First-principles data

Formula  Case  Theory  Remark  Highest occupied level relative to that of the polar Pca2_1 film, aligned at the anions [eV]  Conduction band edge relative to that of the polar Pca21 film, with levels aligned at the anions [eV]
Sr-doped antipolar orthorhombic Pbca HfO$_2$ with 6.25% Sr on the cation sites and 3.12% charge-compensating O vacancies on the O sites  epitaxially strained to the (001) plane of the polar phase at +2% biaxial strain, in its own lowest-energy orientation, single Hf$_{30}$Sr$_2$O$_{62}$ SQS  HSE06 on r2SCAN+rVV10 geometries  not checked against measurements  -0.12  0.63